First-principles data

[r²SCAN] Pd₅Ca₂As₂ [P4/mmm, #123]: unscreened Drude plasma frequency ħω_p = 3.82 eV, minimum Drude plasma frequency over polarization directions = 3.76 eV, energy of the lowest plasmon mode = 11.84 eV, −ε′/ε″ (633 nm) = 0.23, percentage of solar radiation absorbed by an opaque slab = 40 %, luminous transmittance of a 10 nm thick film = 30 %
[r²SCAN] CuHf₂BaP₄ [Cmcm, #63]: unscreened Drude plasma frequency ħω_p = 2.62 eV, minimum Drude plasma frequency over polarization directions = 1.78 eV, energy of the lowest plasmon mode = 14.81 eV, percentage of solar radiation absorbed by an opaque slab = 57 %, luminous transmittance of a 10 nm thick film = 30 %, hyperbolic spectral bandwidth Δ(ħω) = 0.00 eV
[r²SCAN] Pd3PtSb2 [Cmc21]: unscreened Drude plasma frequency ħω_p = 3.14 eV, minimum Drude plasma frequency over polarization directions = 2.92 eV, energy of the lowest plasmon mode = 14.88 eV, −ε′/ε″ (633 nm) = 0.21, percentage of solar radiation absorbed by an opaque slab = 40 %, luminous transmittance of a 10 nm thick film = 24 %
[r²SCAN] BiY₂TeO₈ [Cmmm, #65]: unscreened Drude plasma frequency ħω_p = 2.34 eV, minimum Drude plasma frequency over polarization directions = 0.31 eV, energy of the lowest plasmon mode = 1.64 eV, interband threshold energy E_ib = 2.23 eV, transparency window width above the plasmon energy = 0.58 eV, percentage of solar radiation absorbed by an opaque slab = 77 %
[r²SCAN] SnGa₅Ti₄ [P4/m, #83]: unscreened Drude plasma frequency ħω_p = 3.07 eV, minimum Drude plasma frequency over polarization directions = 2.60 eV, energy of the lowest plasmon mode = 16.03 eV, percentage of solar radiation absorbed by an opaque slab = 45 %, luminous transmittance of a 10 nm thick film = 23 %, hyperbolic spectral bandwidth Δ(ħω) = 0.00 eV
[r²SCAN] In₃Au₂CuY₂Ca [Amm2, #38]: unscreened Drude plasma frequency ħω_p = 4.09 eV, minimum Drude plasma frequency over polarization directions = 2.97 eV, energy of the lowest plasmon mode = 12.47 eV, −ε′/ε″ (633 nm) = 0.34, percentage of solar radiation absorbed by an opaque slab = 39 %, luminous transmittance of a 10 nm thick film = 29 %
[r²SCAN] Hf5Cu3 [P4/mmm]: unscreened Drude plasma frequency ħω_p = 3.29 eV, minimum Drude plasma frequency over polarization directions = 2.61 eV, energy of the lowest plasmon mode = 16.08 eV, percentage of solar radiation absorbed by an opaque slab = 43 %, luminous transmittance of a 10 nm thick film = 23 %, hyperbolic spectral bandwidth Δ(ħω) = 0.00 eV
[r²SCAN] Au₂IrCa₅ [Pbam, #55]: unscreened Drude plasma frequency ħω_p = 2.52 eV, minimum Drude plasma frequency over polarization directions = 2.35 eV, energy of the lowest plasmon mode = 10.60 eV, −ε′/ε″ (633 nm) = 0.39, percentage of solar radiation absorbed by an opaque slab = 42 %, luminous transmittance of a 10 nm thick film = 38 %
[r²SCAN] Pd₆Gd₂Si [R3̄m, #166]: unscreened Drude plasma frequency ħω_p = 4.25 eV, minimum Drude plasma frequency over polarization directions = 3.47 eV, energy of the lowest plasmon mode = 10.81 eV, percentage of solar radiation absorbed by an opaque slab = 43 %, luminous transmittance of a 10 nm thick film = 23 %, hyperbolic spectral bandwidth Δ(ħω) = 0.00 eV
[r²SCAN] Sr2Cu4Ga3Ge [P-4m2]: unscreened Drude plasma frequency ħω_p = 5.01 eV, minimum Drude plasma frequency over polarization directions = 2.77 eV, energy of the lowest plasmon mode = 12.89 eV, −ε′/ε″ (633 nm) = 1.1, percentage of solar radiation absorbed by an opaque slab = 30 %, luminous transmittance of a 10 nm thick film = 34 %
[r²SCAN] InLa₂ [Cmcm, #63]: unscreened Drude plasma frequency ħω_p = 3.34 eV, minimum Drude plasma frequency over polarization directions = 2.76 eV, energy of the lowest plasmon mode = 10.94 eV, −ε′/ε″ (633 nm) = 0.32, percentage of solar radiation absorbed by an opaque slab = 35 %, luminous transmittance of a 10 nm thick film = 21 %
[r²SCAN] Mg5Pd2Zn5 [Immm]: unscreened Drude plasma frequency ħω_p = 5.95 eV, minimum Drude plasma frequency over polarization directions = 5.33 eV, energy of the lowest plasmon mode = 12.42 eV, −ε′/ε″ (633 nm) = 0.84, percentage of solar radiation absorbed by an opaque slab = 26 %, luminous transmittance of a 10 nm thick film = 23 %
[r²SCAN] GaZn₄Rh₅ [P4/mmm, #123]: unscreened Drude plasma frequency ħω_p = 6.29 eV, minimum Drude plasma frequency over polarization directions = 5.44 eV, energy of the lowest plasmon mode = 16.01 eV, percentage of solar radiation absorbed by an opaque slab = 38 %, luminous transmittance of a 10 nm thick film = 30 %, hyperbolic spectral bandwidth Δ(ħω) = 0.00 eV
[r²SCAN] Al₄Zn₃Ag₂ [P3m1, #156]: unscreened Drude plasma frequency ħω_p = 6.95 eV, minimum Drude plasma frequency over polarization directions = 6.41 eV, energy of the lowest plasmon mode = 12.84 eV, −ε′/ε″ (633 nm) = 2.4, percentage of solar radiation absorbed by an opaque slab = 11 %, luminous transmittance of a 10 nm thick film = 12 %
[r²SCAN] Ca2MgIn [Cmcm]: unscreened Drude plasma frequency ħω_p = 3.17 eV, minimum Drude plasma frequency over polarization directions = 2.75 eV, energy of the lowest plasmon mode = 10.54 eV, −ε′/ε″ (633 nm) = 0.87, percentage of solar radiation absorbed by an opaque slab = 34 %, luminous transmittance of a 10 nm thick film = 39 %
[r²SCAN] Ba2NiRuGa6 [R-3m]: unscreened Drude plasma frequency ħω_p = 1.99 eV, minimum Drude plasma frequency over polarization directions = 1.68 eV, energy of the lowest plasmon mode = 12.28 eV, percentage of solar radiation absorbed by an opaque slab = 46 %, luminous transmittance of a 10 nm thick film = 24 %, hyperbolic spectral bandwidth Δ(ħω) = 0.00 eV
[r²SCAN] Zn₅PdSr₆ [Cmmm, #65]: unscreened Drude plasma frequency ħω_p = 4.15 eV, minimum Drude plasma frequency over polarization directions = 3.97 eV, energy of the lowest plasmon mode = 9.54 eV, −ε′/ε″ (633 nm) = 0.51, percentage of solar radiation absorbed by an opaque slab = 34 %, luminous transmittance of a 10 nm thick film = 44 %
[r²SCAN] GaMg₂Y [P4/mmm, #123]: unscreened Drude plasma frequency ħω_p = 4.90 eV, minimum Drude plasma frequency over polarization directions = 4.17 eV, energy of the lowest plasmon mode = 12.85 eV, percentage of solar radiation absorbed by an opaque slab = 38 %, luminous transmittance of a 10 nm thick film = 20 %, hyperbolic spectral bandwidth Δ(ħω) = 0.00 eV
[r2SCAN+rVV10] Sr2CaSnN [P4/mmm]: unscreened Drude plasma frequency ħω_p = 2.71 eV, minimum Drude plasma frequency over polarization directions = 2.16 eV, energy of the lowest plasmon mode = 2.09 eV, transparency window width above the plasmon energy = 0.00 eV, percentage of solar radiation absorbed by an opaque slab = 65 %, luminous transmittance of a 10 nm thick film = 69 %
[r²SCAN] L11 PtCo: unscreened Drude plasma frequency ħω_p = 7.01 eV, minimum Drude plasma frequency over polarization directions = 5.49 eV, −ε′/ε″ (633 nm) = 0.52, percentage of solar radiation absorbed by an opaque slab = 29 %, luminous transmittance of a 10 nm thick film = 17 %, hyperbolic spectral bandwidth Δ(ħω) = 0.00 eV
[r²SCAN] Ni₃Sc₂Ca [P4/mmm, #123]: unscreened Drude plasma frequency ħω_p = 5.41 eV, minimum Drude plasma frequency over polarization directions = 5.02 eV, energy of the lowest plasmon mode = 12.30 eV, −ε′/ε″ (633 nm) = 0.32, percentage of solar radiation absorbed by an opaque slab = 39 %, luminous transmittance of a 10 nm thick film = 44 %
[r²SCAN] ZnNiLa [Pnma, #62]: unscreened Drude plasma frequency ħω_p = 3.71 eV, minimum Drude plasma frequency over polarization directions = 2.76 eV, energy of the lowest plasmon mode = 12.51 eV, −ε′/ε″ (633 nm) = 0.10, percentage of solar radiation absorbed by an opaque slab = 38 %, luminous transmittance of a 10 nm thick film = 22 %
[r²SCAN] RhCuAgZn [F-43m]: unscreened Drude plasma frequency ħω_p = 5.57 eV, −ε′/ε″ (633 nm) = 0.30, percentage of solar radiation absorbed by an opaque slab = 39 %, luminous transmittance of a 10 nm thick film = 31 %, mean imaginary dielectric constant ε₂ due to interband transitions at wavelengths of 800 to 2500 nm = 26
[r²SCAN] Cu₄Ca₂GeSb₃ [P4̄m2, #115]: unscreened Drude plasma frequency ħω_p = 3.37 eV, minimum Drude plasma frequency over polarization directions = 2.20 eV, energy of the lowest plasmon mode = 14.17 eV, percentage of solar radiation absorbed by an opaque slab = 47 %, luminous transmittance of a 10 nm thick film = 32 %, hyperbolic spectral bandwidth Δ(ħω) = 0.50 eV
[r²SCAN] Pd₂LuEu [P4/mmm, #123]: unscreened Drude plasma frequency ħω_p = 4.78 eV, minimum Drude plasma frequency over polarization directions = 4.51 eV, energy of the lowest plasmon mode = 10.70 eV, −ε′/ε″ (633 nm) = 0.53, percentage of solar radiation absorbed by an opaque slab = 39 %, luminous transmittance of a 10 nm thick film = 37 %
[r²SCAN] L12 InAg₃: unscreened Drude plasma frequency ħω_p = 8.58 eV, −ε′/ε″ (633 nm) = 2.5, percentage of solar radiation absorbed by an opaque slab = 16 %, luminous transmittance of a 10 nm thick film = 37 %, mean imaginary dielectric constant ε₂ due to interband transitions at wavelengths of 800 to 2500 nm = 19
[r²SCAN] Sn₄PdNi₃La₂ [P4̄m2, #115]: unscreened Drude plasma frequency ħω_p = 4.29 eV, minimum Drude plasma frequency over polarization directions = 3.72 eV, energy of the lowest plasmon mode = 13.40 eV, −ε′/ε″ (633 nm) = 0.10, percentage of solar radiation absorbed by an opaque slab = 45 %, luminous transmittance of a 10 nm thick film = 36 %
[r²SCAN] PdMgSm [P6̄2m, #189]: unscreened Drude plasma frequency ħω_p = 3.29 eV, minimum Drude plasma frequency over polarization directions = 2.94 eV, energy of the lowest plasmon mode = 11.78 eV, −ε′/ε″ (633 nm) = 0.51, percentage of solar radiation absorbed by an opaque slab = 37 %, luminous transmittance of a 10 nm thick film = 33 %
[r²SCAN] SnV₆Sb [Pm3̄, #200]: unscreened Drude plasma frequency ħω_p = 2.95 eV, energy of the lowest plasmon mode = 19.60 eV, −ε′/ε″ (633 nm) = 0.10, percentage of solar radiation absorbed by an opaque slab = 38 %, luminous transmittance of a 10 nm thick film = 15 %, mean imaginary dielectric constant ε₂ due to interband transitions at wavelengths of 800 to 2500 nm = 44
[r²SCAN] Sn₅Li₁₃ [P3̄m1, #164]: unscreened Drude plasma frequency ħω_p = 3.95 eV, minimum Drude plasma frequency over polarization directions = 2.86 eV, energy of the lowest plasmon mode = 12.30 eV, percentage of solar radiation absorbed by an opaque slab = 52 %, luminous transmittance of a 10 nm thick film = 44 %, hyperbolic spectral bandwidth Δ(ħω) = 0.00 eV
[r²SCAN] GaLa₃Si [P2₁/m, #11]: unscreened Drude plasma frequency ħω_p = 1.68 eV, minimum Drude plasma frequency over polarization directions = 1.29 eV, energy of the lowest plasmon mode = 12.32 eV, −ε′/ε″ (633 nm) = 0.12, percentage of solar radiation absorbed by an opaque slab = 41 %, luminous transmittance of a 10 nm thick film = 25 %
[r2SCAN+U] FeBiSbO₆ [P312, #149]: unscreened Drude plasma frequency ħω_p = 1.93 eV, minimum Drude plasma frequency over polarization directions = 1.79 eV, energy of the lowest plasmon mode = 17.56 eV, percentage of solar radiation absorbed by an opaque slab = 78 %, luminous transmittance of a 10 nm thick film = 78 %, hyperbolic spectral bandwidth Δ(ħω) = 0.00 eV